Calculated properties

RPBE//rev-vdW-DF2 gives C2H5 on Mo(110) with 10.7 preadsorbed CO per nm² (slab cell with a surface area of 1.12 nm²) (remark: the same calculation in rev-vdW-DF2 missed its lab check on clean surfaces) a formation energy relative to CH4(g) and H2(g) of 3.33 eV and a change in adsorption energy relative to the clean surface (positive = weaker binding) of 2.00 eV.
rev-vdW-DF2 gives the elementary step H2O* → OH* + H* on the Al/Cu-terminated η2-CuAl(001) surface, with cell axes ordered b < c < a a length of the breaking O-H bond in the transition state of 1.32 angstrom, a ν_imag of the transition state (magnitude, slab frozen) of 1325 cm^-1, a q_Bader(ads) at the TS of -0.79 e and a ZPE correction to the forward barrier of -0.18 eV.
r2SCAN+rVV10 predicts that the band of the rock of CH3 bonded to N (the highest in wavenumber of 3 such; 3 modes per cell) at the reacting site after the step O-SiMe3* + Sn(NMe2)4 → O-Sn(NMe2)3* + SiMe3(NMe2) (earlier: SiMe3(NMe2) binds at O-H and loses NMe2 as HNMe2) on α-cristobalite SiO2(101) with 4.9 single silanols per nm² (1.6 nm² cell) (remark: the product may have lower forms) has a weight of the assigned motion in the band of 74 %.
B3LYP-D4/C-PCM with 12 explicit outer waters gives aqueous [Fe(C2H3N3)2(H2O)4]²⁺ (octahedral, quintet, ligand bound by 2 ring N, protonated at ring N ×2; ligand, in any protonation state: 1,2,4-triazole) a mean Fe–N_ring bond distance of 2.167 angstrom, an average Fe–OH₂ bond length of 2.189 angstrom, a H-bond count with outer waters (solute as donor) of 8 and a number of H-bonds accepted by the solute from the outer waters of 4.
r2SCAN+rVV10 predicts that anatase TiO2:Nd,H (1 Nd replacing Ti, 1 interstitial H, 16-formula-unit cell) (minimum-energy configuration among those sampled, fully optimized, Pm symmetry, axes as in undistorted anatase, ordered a ≤ b) (remark: not checked against measurements) has a unit cell parameter a of 3.780 angstrom, a cell parameter along the b axis of 3.793 angstrom, a c-axis length of 9.933 angstrom, a V per formula unit of 35.60 Å³ and a maximum lattice angle deviation from 90° of 0.5 degrees.
r2SCAN+rVV10//rev-vdW-DF2 gives SiH2Cl2 adsorbate on CoSi2(111) (Si termination) precovered with acetylacetonate at 3.4 nm⁻² (1.49 nm² cell, acac: acetylacetonate) (remark: the same calculation in rev-vdW-DF2 missed its lab check on clean surfaces; the surface itself rearranges; the layer rearranges into a lower form than its reference; an adsorbed state may be short-lived; the layer has a lower arrangement that the search missed) a chemisorption or physisorption energy (negative if bound) of -0.24 eV.
PW6B95-D3(BJ)//ωB97X-D3(BJ) predicts that the gas-phase reaction Si(OCH3)3(CH2CH2CH3) + Si(OH)(OSiH3)3 → Si(OH)(OCH3)2(CH2CH2CH3) + Si(OCH3)(OSiH3)3 (second reactant: a molecular model of a lone silanol; surface modeled: silica) (remark: not checked against measurements; one step's saddle wasn't found in DFT) has an enthalpy of the singlet transition state for step 1 of 2 relative to the separated reactants at 298 K of 42.7 kJ/mol.
ωB97X-D3(BJ) predicts that the transition state of the gas-phase reaction Hf(CH3O)(MeCp)2(CH3) + cyclo[OSiH2OSiH2OSiH2] → Hf(OSiH2OSiH2OSiH2OCH3)(MeCp)2(CH3) (singlet path; second reactant: a molecular model of a siloxane ring of three Si; surface modeled: silica) has an imag. freq. (abs. value) of 107 cm^-1 and a net Hirshfeld charge on the first reactant moiety of 0.25 e.